Computed values

Formula, Symmetry, System, Functional, Mean surface energy γ [J/m²], "Average of the principal surface stresses (mean of both faces, tension positive) [N/m]"
nine-layer rhombohedral barium ruthenate(0001), -, "top layer 3 O, then Ba and, on the other side, top layer Ru, then BaO3", r2SCAN, 1.13, -1.6
Rh3RuLa2As4(0 0 1), P-4m2, "top layer a half layer of La, then Rh and, on the other side, top layer a half layer of La, then As", r2SCAN, 1.45, 0.6
NiRu3Al4, Pmmm, "(010) surface, ending in NiRuAl2 over Ru2Al2 and, on the other side, ending in Ru2Al2 over NiRuAl2", r2SCAN, 2.48, 3.1
IrCaSr3O6(02-21), R-3c, "top layer O (out of SrCaO2), then O, Sr, Ir, Sr and O and, on the other side, top layer O, then SrCaO (out of SrCaO2) and O", r2SCAN, 1.33, 0.5
Zn3Se2S(1 3 -3), Cc, "top layer Zn3Se2S, then Zn3Se2S", r2SCAN, 0.46, 0.3
copper selenophosphate (Cu3PSe4), I-42m, "(1 0 1) facet, top layer a half layer of Cu, then Se and Cu", r2SCAN, 0.34, -0.3
In3CoY8(10-11), P63mc, "top layer Y, then 2 In and, on the other side, top layer Co, then YIn", r2SCAN, 1.20, 0.5
Ir2CaSr3O9(0 0 1), P21/c, "top layer a half layer of Sr2Ca2, then O, O, O, O, O, O, Sr2Ir2, O, O and O and, on the other side, top layer a half layer of Sr2Ca2, then O, O, O, O, O, O, Sr2Ir2, O, O, O, O, O, O, Sr2Ir2, O, O, O, O, O, O and Sr2Ca2", r2SCAN, 1.35, 0.7
Cr2YSi2(1 0 1), I4/mmm, "top layer Cr, then Si and, on the other side, top layer Y, then Cr", r2SCAN, 1.98, -0.1
Nb2TaB6(10-10), P6/mmm, "top layer B (out of 3 B), then B (out of 3 B) and TaNb2 and, on the other side, top layer 2 B (out of 3 B), then 2 B (out of 3 B) and TaNb2", r2SCAN, 3.13, 2.2
PtLaGe(0 0 1), I41md, "top layer La, then Ge and, on the other side, top layer Pt, then Ge", r2SCAN, 1.41, -0.3
copper germanium selenide (Cu2GeSe3), Cc, "(0 0 1) facet, top layer 2 Cu, then Ge and, on the other side, top layer 3 Se, then Ge", r2SCAN, 0.35, 0.5
Al18Ta2Mg3(1 0 0), Fd-3m, "top layer MgAl4, then 2 Al and, on the other side, top layer 2 Al, then 4 Al", r2SCAN, 1.30, 0.9
Co2O5P(1 0 3), I41/amd, "top layer O, then Co and O and, on the other side, top layer O, then O", r2SCAN, 1.11, 1.8
Rh3ScSi7(10-11), R-3c, "top layer Si, then RhSi and Si and, on the other side, top layer Si, then RhSi and Sc", r2SCAN, 1.61, 1.1
CaZn5, P6/mmm, "(10-11) surface, ending in Zn over Zn and Zn and, on the other side, ending in CaZn2 over Zn", r2SCAN, 1.16, 1.2